1. Ti4Cu3Ag3 [Amm2]: HSE06 (remark: not the ground state; doubtful: the cell and its end members may not have kept one structure) alloy formation enthalpy from the I4/mmm parent compounds Ti2Cu3 and Ti2Ag3 51.72 meV atom⁻¹